Relaxed structures from a DFT study of Zr on Si's site near the interface of orthorhombic Hf0.5Zr0.5O2(100) on amorphous SiO2

They can include metastable forms and reference structures, such as a clean host or a free molecule. Learned potentials proposed many of the starting structures, and made any amorphous part.

A periodic cell (Hf25O174Si36Zr26), relaxed in r2SCAN:
261
Lattice="11.3069 0 0 0.0483 11.343 0 0 0 25.8547" pbc="T T T"
O 8.579 5.888 0.019
O 9.635 7.991 0.018
O 11.199 10.279 0.004
O 6.725 1.061 0.147
O 2.799 6.038 0.216
O 7.218 8.836 0.241
O 9.291 1.893 0.307
O 0.277 6.769 0.333
O 4.893 7.686 0.251
O 4.829 4.114 0.431
O 2.453 10.965 0.392
Zr 2.421 1.88 0.93
Zr 9.083 4.108 0.994
Hf 1.045 4.971 0.965
Hf 3.534 9.338 1.113
Zr 11.281 8.618 1.167
Zr 4.619 5.861 1.287
Zr 6.832 10.697 1.274
Hf 10.471 0.62 1.438
Hf 5.893 2.781 1.374
Hf 8.196 7.415 1.422
O 8.804 10.731 1.723
O 4.242 1.58 1.765
O 10.898 3.667 1.854
O 6.561 6.204 1.878
O 1.836 8.444 1.895
O 2.027 3.433 2.433
O 5.325 10.087 2.419
O 0.949 1.099 2.465
O 7.684 3.313 2.457
O 8.875 5.617 2.608
O 9.913 7.929 2.559
O 6.482 1.025 2.741
O 3.249 5.596 2.705
O 4.145 7.936 2.679
O 11.046 10.242 2.671
O 0.707 6.104 2.94
O 5.298 3.991 3.033
O 7.482 8.688 2.971
O 3.017 10.701 3.021
O 9.789 1.602 3.12
Zr 4.603 0.509 3.62
Zr 0.274 2.854 3.631
Zr 2.418 7.329 3.634
Zr 7.05 5.114 3.671
Zr 9.284 9.703 3.719
Hf 7.952 1.813 4.031
Hf 3.439 4.079 4.035
Hf 10.307 6.305 4.019
Hf 5.647 8.596 3.972
Hf 1.261 10.89 3.98
O 3.49 1.98 4.45
O 10.337 4.24 4.521
O 5.826 6.537 4.479
O 1.244 8.803 4.496
O 8.088 11.097 4.517
O 0.517 1.286 5.044
O 5.07 10.346 5.041
O 7.305 3.56 5.082
O 2.761 5.818 5.145
O 9.578 8.099 5.056
O 1.69 3.556 5.24
O 8.481 5.832 5.228
O 6.189 1.299 5.336
O 3.95 8.087 5.267
O 10.721 10.392 5.26
O 4.695 4.25 5.726
O 0.195 6.523 5.715
O 6.965 8.812 5.68
O 2.483 11.081 5.714
O 9.174 2.015 5.763
Zr 2.329 1.803 6.296
Zr 9.124 4.088 6.306
Zr 4.594 6.353 6.293
Zr 0.094 8.637 6.271
Zr 6.869 10.893 6.294
Hf 10.384 0.64 6.612
Hf 8.139 7.431 6.592
Hf 3.669 9.686 6.618
Hf 5.88 2.883 6.675
Hf 1.384 5.141 6.665
O 6.454 6.223 7.107
O 1.955 8.547 7.113
O 4.159 1.737 7.189
O 10.97 3.977 7.169
O 8.701 10.835 7.161
O 0.849 1.136 7.614
O 9.914 7.957 7.639
O 7.651 3.436 7.737
O 3.174 5.655 7.709
O 5.43 10.239 7.679
O 8.805 5.694 7.848
O 11.064 10.224 7.811
O 2.015 3.4 7.945
O 4.312 7.984 7.859
O 6.55 1.166 7.986
O 0.781 6.271 8.343
O 7.539 8.563 8.323
O 9.789 1.757 8.426
O 5.265 3.955 8.432
O 3.088 10.825 8.37
Zr 6.973 5.229 8.924
Zr 2.542 7.437 8.877
Zr 9.241 9.747 8.882
Zr 4.772 0.645 8.98
Zr 0.197 2.903 8.962
Hf 1.238 10.858 9.133
Hf 10.238 6.434 9.18
Hf 5.733 8.719 9.295
Hf 7.957 1.944 9.359
Hf 3.449 4.054 9.355
O 1.25 8.794 9.611
O 5.727 6.621 9.678
O 10.332 4.37 9.826
O 8.297 11.289 9.95
O 3.545 1.981 9.982
O 0.629 1.232 10.137
O 9.651 8.169 10.225
O 2.761 5.838 10.27
O 10.739 10.397 10.334
O 5.163 10.468 10.293
O 7.329 3.72 10.432
O 8.449 5.999 10.411
O 3.933 8.213 10.519
O 6.214 1.469 10.645
O 1.626 3.562 10.637
O 7.074 8.97 10.933
O 0.054 6.562 11.009
O 9.2 2.225 11.148
O 4.693 4.308 11.061
O 2.288 10.866 11.096
Zr 0.215 8.686 11.411
Zr 2.207 1.577 11.524
Zr 9.073 4.303 11.512
Zr 4.5 6.418 11.452
Hf 10.075 0.444 11.651
Zr 6.814 10.979 11.689
Hf 8.308 7.593 11.841
Hf 1.277 5.29 11.868
Hf 5.939 3.06 12.13
O 6.443 6.419 12.146
O 1.918 8.252 12.245
Hf 3.442 9.548 12.239
O 10.896 4.023 12.544
O 0.303 1.512 12.646
O 8.556 11.117 12.576
O 3.542 1.003 12.932
O 3.069 5.814 12.85
O 9.984 8.218 12.864
O 11.119 10.355 12.879
O 8.823 5.847 13.009
O 5.246 10.403 13.088
O 6.153 1.287 13.167
O 7.481 3.851 13.245
O 4.673 7.792 13.152
O 1.928 3.308 13.269
Si 0.314 2.905 13.444
O 7.356 8.336 13.528
O 4.564 3.425 13.595
Si 6.162 7.294 13.553
Si 4.848 0.512 13.778
O 0.855 5.899 13.786
Si 10.489 9.321 13.964
O 2.815 9.897 14.113
Si 7.841 5.201 14.156
Si 2.34 6.14 14.334
Si 3.189 3.518 14.395
O 6.516 6.079 14.611
O 0.445 8.744 14.773
O 11.104 2.72 14.917
Si 2.012 8.957 15.13
O 9.386 9.714 15.057
O 2.915 4.89 15.197
O 2.659 7.466 15.173
O 4.771 0.661 15.406
O 2.838 2.328 15.45
O 8.706 5.024 15.504
O 0.485 0.343 16.038
Si 11.104 1.781 16.236
Si 4.078 1.813 16.348
O 9.637 7.398 16.335
O 4.996 3.161 16.489
Si 9.395 9.002 16.526
O 9.539 1.546 16.586
O 1.967 9.59 16.638
Si 9.426 5.847 16.714
O 7.456 3.08 17.15
O 10.793 5.052 17.072
Si 0.729 10.494 17.147
O 7.983 9.263 17.259
O 10.647 9.662 17.338
O 0.515 2.65 17.396
Si 6.018 3.583 17.666
Si 8.642 2.196 17.761
O 3.68 1.376 17.861
Si 11.015 3.845 18.139
O 6.092 5.148 18.069
O 8.606 5.763 18.098
O 7.949 1.022 18.628
O 9.614 3.167 18.632
O 1.079 11.206 18.56
Zr 6.874 9.165 18.9
O 5.566 2.766 18.986
Si 7.28 5.794 18.996
Si 4.252 1.885 19.315
O 4.925 9.157 19.288
O 0.538 4.354 19.396
O 7.043 7.326 19.397
O 10.082 0.303 19.848
O 1.008 6.965 19.788
Si 8.495 0.367 20.009
Si 0.285 11.02 19.957
O 4.744 0.604 20.15
O 0.134 9.436 20.178
O 7.825 10.282 20.197
O 3.262 2.73 20.299
O 7.439 4.963 20.378
Si 1.042 5.467 20.417
O 2.657 8.883 20.645
Si 1.151 8.311 20.688
Si 4.269 8.875 20.734
O 2.559 5.17 20.85
O 5.006 4.439 21.145
O 0.994 0.411 21.162
O 8.167 1.361 21.216
Si 3.495 3.972 21.359
O 4.817 7.512 21.417
Si 4.67 0.246 21.735
Si 6.499 4.689 21.671
O 0.132 5.45 21.756
O 4.786 9.993 21.8
O 0.677 7.986 22.193
O 3.283 0.722 22.357
O 7.035 3.387 22.442
O 5.879 0.98 22.507
Si 7.267 1.801 22.452
Si 1.692 0.725 22.567
O 6.426 5.926 22.711
Si 0.299 6.585 22.903
Si 5.308 7.083 22.897
O 3.277 3.723 22.955
O 1.297 2.179 23.166
O 10.236 6.661 23.728
O 6.036 8.286 23.732
O 1.324 10.952 23.676
O 8.124 1.479 23.79
O 4.032 6.631 23.766
O 1.532 6.277 23.881
Si 2.447 2.908 24.099
Si 2.743 6.973 24.72
O 3.277 1.801 24.928
O 2.594 8.509 25.196
Si 7.918 1.92 25.303
Si 10.11 6.42 25.326
Si 5.819 8.709 25.259
Si 1.16 11.119 25.26
O 1.829 3.634 25.464
O 10.63 4.78 25.57
O 7.406 3.412 25.683
O 5.17 10.138 25.664
O 0.588 1.241 25.784

A periodic cell (Hf25O174Si36Zr26, charge -1, net moment 1 μB), relaxed in r2SCAN:
261
Lattice="11.3069 0 0 0.0483 11.343 0 0 0 25.8547" pbc="T T T"
O 8.582 5.893 0.017
O 9.639 7.996 0.025
O 11.205 10.274 0.003
O 6.73 1.06 0.139
O 2.806 6.039 0.214
O 7.223 8.84 0.239
O 9.296 1.896 0.303
O 0.287 6.779 0.33
O 4.899 7.681 0.253
O 4.835 4.12 0.417
O 2.456 10.969 0.393
Zr 2.417 1.883 0.938
Zr 9.084 4.116 1
Hf 1.05 4.98 0.98
Hf 3.539 9.348 1.131
Zr 11.284 8.621 1.181
Zr 4.622 5.858 1.298
Zr 6.836 10.702 1.28
Hf 10.471 0.623 1.443
Hf 5.892 2.787 1.371
Hf 8.196 7.419 1.428
O 8.806 10.738 1.717
O 4.242 1.586 1.757
O 10.899 3.671 1.852
O 6.566 6.207 1.875
O 1.841 8.446 1.891
O 2.024 3.437 2.424
O 5.325 10.09 2.419
O 0.951 1.103 2.464
O 7.682 3.316 2.452
O 8.876 5.621 2.606
O 9.912 7.933 2.565
O 6.479 1.03 2.73
O 3.234 5.598 2.698
O 4.146 7.936 2.681
O 11.045 10.247 2.672
O 0.701 6.109 2.935
O 5.292 4.009 3.013
O 7.481 8.696 2.966
O 3.017 10.702 3.015
O 9.789 1.606 3.115
Zr 4.607 0.515 3.627
Zr 0.271 2.858 3.638
Zr 2.421 7.334 3.647
Zr 7.052 5.12 3.678
Zr 9.286 9.707 3.733
Hf 7.95 1.816 4.033
Hf 3.435 4.085 4.037
Hf 10.307 6.309 4.03
Hf 5.649 8.6 3.982
Hf 1.262 10.893 3.988
O 3.483 1.986 4.431
O 10.332 4.242 4.514
O 5.827 6.54 4.472
O 1.239 8.806 4.489
O 8.081 11.1 4.506
O 0.514 1.29 5.046
O 5.066 10.35 5.042
O 7.301 3.563 5.075
O 2.757 5.821 5.14
O 9.575 8.105 5.06
O 1.686 3.561 5.226
O 8.481 5.835 5.226
O 6.186 1.304 5.314
O 3.95 8.087 5.264
O 10.724 10.397 5.259
O 4.691 4.255 5.711
O 0.194 6.527 5.712
O 6.962 8.815 5.676
O 2.48 11.082 5.705
O 9.17 2.012 5.755
Zr 2.326 1.811 6.302
Zr 9.121 4.087 6.317
Zr 4.586 6.355 6.304
Zr 0.093 8.645 6.285
Zr 6.863 10.905 6.302
Hf 10.384 0.644 6.629
Hf 8.133 7.435 6.602
Hf 3.663 9.688 6.626
Hf 5.873 2.883 6.675
Hf 1.381 5.141 6.673
O 4.164 1.728 7.146
O 6.449 6.224 7.1
O 1.957 8.53 7.098
O 8.704 10.822 7.141
O 10.964 3.975 7.16
O 0.856 1.144 7.626
O 9.915 7.954 7.637
O 7.645 3.438 7.729
O 3.167 5.666 7.703
O 5.432 10.233 7.678
O 8.797 5.697 7.845
O 11.066 10.231 7.815
O 2.018 3.409 7.919
O 4.312 7.984 7.859
O 6.543 1.175 7.957
O 0.775 6.26 8.344
O 7.536 8.556 8.323
O 3.076 10.811 8.349
O 9.774 1.749 8.411
O 5.254 3.965 8.415
Zr 6.961 5.225 8.928
Zr 2.543 7.431 8.883
Zr 9.237 9.747 8.887
Zr 4.752 0.646 8.983
Zr 0.21 2.897 8.974
Hf 10.232 6.427 9.184
Hf 1.243 10.869 9.169
Hf 7.949 1.93 9.35
Hf 5.728 8.725 9.305
Hf 3.443 4.018 9.382
O 1.223 8.775 9.585
O 5.728 6.627 9.678
O 10.297 4.358 9.81
O 3.51 1.968 9.88
O 8.229 11.264 9.892
O 0.567 1.238 10.163
O 9.648 8.163 10.223
O 2.768 5.841 10.279
O 10.719 10.393 10.34
O 5.142 10.463 10.312
O 7.321 3.711 10.422
O 8.441 5.995 10.412
O 3.935 8.214 10.519
O 6.196 1.469 10.64
O 1.575 3.604 10.593
O 7.067 8.956 10.941
O 0.054 6.554 11.006
O 9.187 2.205 11.138
O 4.711 4.32 11.056
O 2.267 10.794 11.059
Zr 0.236 8.685 11.404
Zr 9.066 4.285 11.499
Zr 4.501 6.427 11.458
Zr 2.2 1.592 11.578
Hf 10.137 0.464 11.667
Zr 6.821 10.976 11.68
Hf 8.313 7.585 11.841
Hf 1.287 5.292 11.862
Hf 5.919 3.045 12.119
O 6.451 6.41 12.147
O 1.934 8.233 12.24
Hf 3.438 9.581 12.231
O 10.893 4.029 12.541
O 8.579 11.106 12.532
O 0.264 1.516 12.734
O 3.078 5.797 12.862
O 9.997 8.208 12.859
O 11.152 10.339 12.884
O 3.525 0.865 12.962
O 8.827 5.833 13.005
O 5.29 10.356 13.108
O 6.145 1.266 13.161
O 7.476 3.833 13.244
O 4.68 7.769 13.17
O 1.925 3.322 13.283
Si 0.31 2.933 13.468
O 7.375 8.309 13.544
O 4.564 3.394 13.606
Si 6.17 7.278 13.556
Si 4.862 0.463 13.785
O 0.861 5.889 13.797
Si 10.502 9.308 13.956
Si 7.843 5.183 14.145
O 2.82 9.867 14.127
Si 2.347 6.126 14.34
Si 3.189 3.51 14.397
O 6.521 6.058 14.614
O 0.442 8.727 14.791
O 11.129 2.787 14.962
O 9.394 9.713 15.045
Si 2.013 8.937 15.137
O 2.926 4.879 15.211
O 2.654 7.444 15.2
O 4.792 0.642 15.42
O 2.844 2.314 15.453
O 8.716 5.019 15.497
O 0.492 0.362 16.04
Si 11.121 1.804 16.244
Si 4.089 1.799 16.34
O 9.64 7.4 16.342
O 5.002 3.151 16.488
Si 9.399 9.007 16.512
O 9.552 1.563 16.588
O 1.961 9.587 16.643
Si 9.427 5.845 16.705
O 10.793 5.054 17.084
Si 0.728 10.503 17.139
O 7.462 3.088 17.154
O 7.985 9.269 17.247
O 10.641 9.679 17.334
O 0.521 2.649 17.431
Si 6.018 3.584 17.66
Si 8.649 2.203 17.761
O 3.691 1.373 17.861
O 6.085 5.151 18.062
O 8.601 5.762 18.089
Si 11.014 3.85 18.152
O 7.955 1.023 18.62
O 9.611 3.172 18.644
O 1.077 11.212 18.557
Zr 6.873 9.171 18.882
O 5.571 2.774 18.987
Si 7.276 5.798 18.983
Si 4.258 1.889 19.312
O 4.925 9.165 19.288
O 0.53 4.364 19.412
O 7.039 7.332 19.379
O 1.018 6.972 19.794
O 10.081 0.304 19.854
Si 8.494 0.367 20.004
Si 0.287 11.026 19.954
O 4.755 0.613 20.153
O 0.14 9.441 20.175
O 7.825 10.28 20.185
O 3.267 2.733 20.297
O 7.435 4.974 20.37
Si 1.045 5.476 20.427
Si 1.157 8.32 20.692
O 2.664 8.891 20.654
Si 4.277 8.883 20.736
O 2.562 5.171 20.852
O 5.007 4.442 21.149
O 0.992 0.415 21.163
O 8.155 1.357 21.211
Si 3.496 3.972 21.362
O 4.826 7.521 21.417
Si 4.673 0.256 21.738
Si 6.502 4.697 21.667
O 0.136 5.463 21.765
O 4.796 10.002 21.799
O 0.674 8 22.195
O 3.28 0.723 22.35
O 7.046 3.395 22.432
O 5.876 0.995 22.514
Si 7.268 1.808 22.453
Si 1.69 0.73 22.57
O 6.433 5.934 22.706
Si 0.304 6.599 22.912
Si 5.313 7.09 22.901
O 3.276 3.722 22.956
O 1.296 2.186 23.162
O 10.241 6.673 23.734
O 6.038 8.291 23.736
O 1.325 10.956 23.677
O 8.13 1.488 23.786
O 4.037 6.631 23.761
O 1.543 6.29 23.878
Si 2.443 2.911 24.105
Si 2.754 6.981 24.726
O 3.272 1.8 24.924
O 2.61 8.517 25.192
Si 7.923 1.924 25.304
Si 10.115 6.428 25.334
Si 5.82 8.71 25.267
Si 1.163 11.119 25.265
O 1.828 3.639 25.465
O 10.636 4.79 25.574
O 7.41 3.415 25.678
O 5.171 10.139 25.667
O 0.588 1.241 25.782

A periodic cell (Hf25O174Si36Zr26, charge +2), relaxed in r2SCAN:
261
Lattice="11.3069 0 0 0.0483 11.343 0 0 0 25.8547" pbc="T T T"
O 8.594 5.882 0.022
O 9.647 7.982 0.016
O 11.207 10.28 0.013
O 6.725 1.065 0.148
O 2.792 6.021 0.174
O 7.218 8.835 0.247
O 9.288 1.9 0.317
O 0.283 6.772 0.335
O 4.879 7.696 0.262
O 4.829 4.137 0.424
O 2.474 10.982 0.362
Zr 2.396 1.878 0.97
Zr 9.075 4.1 1.008
Hf 1.039 4.982 1.017
Zr 11.292 8.623 1.175
Hf 3.573 9.392 1.182
Zr 4.625 5.878 1.295
Zr 6.839 10.706 1.27
Hf 10.465 0.621 1.438
Hf 5.887 2.784 1.367
Hf 8.194 7.412 1.427
O 8.805 10.73 1.722
O 4.232 1.585 1.768
O 10.898 3.666 1.864
O 6.564 6.205 1.877
O 1.857 8.456 1.882
O 2.019 3.421 2.443
O 5.33 10.089 2.427
O 0.947 1.094 2.467
O 7.674 3.313 2.462
O 8.87 5.615 2.613
O 9.913 7.93 2.555
O 6.475 1.032 2.738
O 3.206 5.592 2.666
O 4.152 7.93 2.699
O 11.047 10.239 2.674
O 0.696 6.113 2.935
O 5.285 4.013 3.018
O 7.484 8.679 2.98
O 3.019 10.696 2.997
O 9.787 1.599 3.123
Zr 4.619 0.518 3.638
Zr 0.257 2.849 3.652
Zr 7.05 5.111 3.679
Zr 2.425 7.323 3.652
Zr 9.282 9.703 3.722
Hf 7.949 1.812 4.036
Hf 3.437 4.08 4.028
Hf 10.297 6.309 4.026
Hf 5.658 8.591 3.991
Hf 1.259 10.888 3.987
O 3.492 1.983 4.448
O 10.335 4.243 4.525
O 5.825 6.535 4.481
O 1.25 8.802 4.489
O 8.08 11.094 4.519
O 0.517 1.279 5.048
O 7.302 3.558 5.083
O 2.765 5.811 5.128
O 9.575 8.099 5.058
O 5.068 10.344 5.051
O 1.688 3.552 5.239
O 8.479 5.831 5.233
O 6.179 1.297 5.332
O 3.947 8.082 5.28
O 10.725 10.39 5.26
O 4.692 4.245 5.719
O 0.203 6.528 5.707
O 6.961 8.811 5.695
O 2.493 11.08 5.703
O 9.175 2.013 5.761
Zr 2.332 1.802 6.301
Zr 9.118 4.086 6.315
Zr 4.597 6.345 6.298
Zr 0.084 8.636 6.275
Zr 6.866 10.896 6.302
Hf 10.382 0.639 6.618
Hf 8.137 7.425 6.6
Hf 3.67 9.686 6.628
Hf 5.874 2.883 6.68
Hf 1.378 5.135 6.66
O 6.454 6.222 7.111
O 1.947 8.556 7.118
O 4.158 1.734 7.201
O 10.966 3.979 7.171
O 8.7 10.832 7.161
O 0.85 1.133 7.616
O 9.912 7.954 7.641
O 7.647 3.432 7.738
O 3.167 5.654 7.696
O 5.434 10.236 7.705
O 11.061 10.219 7.815
O 2.012 3.398 7.943
O 8.805 5.691 7.853
O 4.308 7.982 7.865
O 6.544 1.163 7.985
O 0.778 6.274 8.335
O 7.537 8.559 8.337
O 9.787 1.754 8.426
O 5.264 3.963 8.426
O 3.089 10.828 8.365
Zr 6.973 5.224 8.929
Zr 2.538 7.422 8.871
Zr 9.236 9.749 8.882
Zr 4.772 0.638 8.993
Zr 0.195 2.905 8.964
Hf 1.238 10.871 9.13
Hf 10.242 6.428 9.184
Hf 5.729 8.715 9.301
Hf 7.954 1.938 9.36
Hf 3.451 4.045 9.352
O 1.262 8.797 9.628
O 5.729 6.629 9.677
O 10.347 4.377 9.841
O 8.283 11.278 9.949
O 3.55 1.98 9.984
O 0.619 1.236 10.143
O 9.656 8.167 10.228
O 2.764 5.829 10.261
O 10.737 10.398 10.334
O 7.33 3.713 10.429
O 8.455 5.992 10.413
O 5.109 10.452 10.354
O 3.918 8.205 10.515
O 6.214 1.455 10.646
O 1.632 3.553 10.635
O 7.069 8.971 10.941
O 0.087 6.583 11.007
O 9.198 2.219 11.147
O 4.7 4.309 11.057
O 2.288 10.885 11.064
Zr 0.19 8.706 11.405
Zr 2.208 1.582 11.527
Zr 9.068 4.296 11.523
Zr 4.504 6.407 11.453
Hf 10.092 0.455 11.655
Zr 6.831 10.985 11.708
Hf 8.31 7.577 11.833
Hf 1.275 5.272 11.858
Hf 5.94 3.057 12.133
O 6.447 6.416 12.143
Hf 3.53 9.61 12.148
O 1.968 8.307 12.22
O 10.9 4.019 12.543
O 8.573 11.121 12.583
O 0.308 1.504 12.654
O 3.061 5.817 12.837
O 3.551 0.944 12.917
O 9.976 8.211 12.857
O 11.12 10.334 12.875
O 8.823 5.845 13.011
O 4.679 7.799 13.129
O 5.272 10.393 13.126
O 6.161 1.284 13.169
O 7.474 3.856 13.241
O 1.924 3.299 13.27
Si 0.309 2.899 13.453
Si 6.158 7.295 13.548
O 7.35 8.349 13.514
O 4.547 3.395 13.58
Si 4.862 0.511 13.796
O 0.858 5.918 13.772
Si 10.478 9.306 13.968
O 2.762 9.859 14.017
Si 7.843 5.199 14.165
Si 2.346 6.133 14.33
Si 3.183 3.499 14.403
O 6.522 6.093 14.61
O 0.443 8.709 14.75
O 11.083 2.722 14.915
Si 2.004 8.938 15.103
O 9.385 9.703 15.061
O 2.916 4.881 15.187
O 2.676 7.462 15.157
O 4.759 0.656 15.416
O 2.83 2.312 15.451
O 8.701 5.015 15.508
O 0.472 0.342 16.013
Si 11.085 1.775 16.233
O 9.636 7.388 16.326
Si 4.067 1.809 16.367
O 4.981 3.158 16.494
Si 9.406 8.991 16.536
O 9.523 1.536 16.582
O 1.994 9.622 16.58
Si 9.425 5.839 16.721
O 10.793 5.044 17.065
Si 0.743 10.502 17.125
O 7.439 3.062 17.157
O 8.008 9.267 17.277
O 10.683 9.639 17.319
O 0.508 2.636 17.387
Si 6.006 3.579 17.675
Si 8.634 2.186 17.765
O 3.663 1.374 17.875
Si 11.012 3.834 18.131
O 6.088 5.145 18.067
O 8.603 5.759 18.101
O 1.098 11.205 18.538
O 7.963 1.006 18.639
O 9.609 3.164 18.624
Zr 6.906 9.173 18.923
O 5.546 2.769 18.997
Si 7.275 5.793 18.996
Si 4.23 1.893 19.33
O 4.954 9.204 19.303
O 0.55 4.339 19.38
O 7.04 7.325 19.397
O 0.975 6.968 19.756
O 10.12 0.337 19.866
Si 0.313 11.029 19.942
Si 8.528 0.369 20.022
O 4.709 0.62 20.182
O 0.143 9.448 20.166
O 7.877 10.276 20.222
O 3.236 2.747 20.306
O 7.428 4.959 20.378
Si 1.033 5.472 20.384
O 2.663 8.855 20.618
Si 1.148 8.307 20.659
Si 4.272 8.891 20.727
O 2.556 5.208 20.826
O 1.068 0.396 21.141
O 8.187 1.372 21.22
O 4.995 4.442 21.17
Si 3.474 4 21.344
O 4.845 7.531 21.403
Si 6.497 4.685 21.674
O 0.121 5.442 21.727
Si 4.67 0.257 21.762
O 4.735 10.002 21.827
O 0.677 7.981 22.17
O 3.309 0.767 22.437
Si 7.28 1.802 22.449
O 5.904 0.961 22.518
O 7.03 3.385 22.451
Si 1.707 0.716 22.566
O 6.43 5.926 22.718
O 3.213 3.769 22.945
Si 0.284 6.579 22.863
Si 5.328 7.096 22.877
O 1.281 2.152 23.197
O 10.234 6.65 23.715
O 4.029 6.662 23.737
O 6.039 8.291 23.741
O 1.331 10.937 23.673
O 8.139 1.488 23.793
O 1.516 6.264 23.854
Si 2.416 2.937 24.082
Si 2.732 6.95 24.671
O 3.319 1.899 24.954
O 2.553 8.469 25.228
Si 7.92 1.926 25.299
Si 10.116 6.414 25.306
Si 5.815 8.707 25.264
Si 1.158 11.12 25.252
O 1.792 3.639 25.47
O 10.643 4.782 25.588
O 7.402 3.415 25.695
O 5.164 10.137 25.681
O 0.596 1.242 25.786
